Calculated properties

SiC (P63mc), Ta on Si's site at the C core of the Frank partial of vacancy type, 4H polytype, Burgers vector 1/4[0001], line along ⟨11-20⟩, fault plane (0001), lowest core structure found, one defect per 12.3 Å of line by DFT (r2SCAN) → nearest-neighbour distance of Ta in the bulk, charge state +1 2.02 Å, Löwdin partial charge of Ta in the bulk for the +1 charge state 1.27 e